- A15 Ti3Ir [Pm-3n], Zn substituting for Ir, 1 in 8: DFT (PBEsol) substitutional energy 1.68 eV
- FeTa₃S₆ [P6₃22], iron-site manganese, 1 in 4: DFT (r2SCAN) (remark: doubtful) substitutional energy -1.99 eV
- Sr₄N₂HBr [R3̄m], nitrogen-site carbon, 1 in 8: DFT (r2SCAN) substitutional energy 3.74 eV
- Sc₃GeN [Cmcm], scandium-site hafnium (14-fold site), 1 in 18: DFT (r2SCAN) substitutional energy 0.08 eV
- SnSi₄CGe₄ [I4̄m2], carbon-site phosphorus, 1 in 5: DFT (r2SCAN) substitutional energy -3.15 eV
- NbS [P3m1], niobium-site chromium, 1 in 18: r2SCAN+rVV10 substitutional energy 0.74 eV
- Y₄AsSe₃ [Cmmm], selenium-site sulfur (site 1 of 2), 1 in 12: DFT (PBEsol) substitutional energy -0.39 eV
- L12 TiIr3 [Pm-3m], Nb substituting for Ti, 1 in 8: rMS-RPBEl substitutional energy 0.29 eV
- Mn5Si3-type Zr₅Si₃, zirconium-site chromium (8-fold site), 1 in 20: MACE-MPA-0 (machine-learned potential) substitutional energy 1.05 eV
- Sc2Hf3N4 [P-3m1], W substituting for Hf (3-fold site), 1 in 12: BEEF-vdW (remark: doubtful: it includes the strain energy of another functional's geometry) substitutional energy 1.31 eV
- MgLa2Zn4In3 [C222], Hg substituting for In (4-fold site), 1 in 9: DFT (LDA) (remark: doubtful: it includes the strain energy of another functional's geometry) substitutional energy 0.11 eV
- PdRh₂Nb [P4/mmm], palladium-site gold, 1 in 8: hybrid DFT (HSE06) (remark: doubtful: it includes the strain energy of another functional's geometry) substitutional energy 0.55 eV
- K2BC3N3 [Fdd2], Ge substituting for N (5-fold site), 1 in 12: hybrid DFT (HSE06) substitutional energy 3.75 eV
- ordered W₀.₅Mo₀.₅Pd₂ [P4/mmm], tungsten-site niobium, 1 in 9: hybrid DFT (HSE06) (remark: doubtful: it includes the strain energy of another functional's geometry) substitutional energy -1.13 eV
- TaZr₅N₆ [Pm], nitrogen-site sulfur (next to 1 Ta and 5 Zr), 1 in 12: DFT (PBEsol) substitutional energy 2.48 eV
- Hf2Zr7 [P-62m], Nb substituting for Hf, 1 in 6: rVV10 (remark: doubtful: it includes the strain energy of another functional's geometry) substitutional energy 0.38 eV